Computed values

1. amorphous InGaZnO4 of low density (5.24 g/cm³), Zn atom (bonded to 4 O; 3.65 Å from the defect) at an O vacancy (charge +2; the missing O was bonded to 1 In, 1 Ga and 2 Zn; nearest metals In at 2.3 Å, Zn at 2.4 Å, Zn at 2.5 Å, Ga at 2.8 Å and Zn at 3.4 Å): r²SCAN (remark: such values missed their lab check; a learned potential made the glass) ⁶⁷Zn quadrupolar coupling constant C_Q -25.3 MHz, ηQ 0.89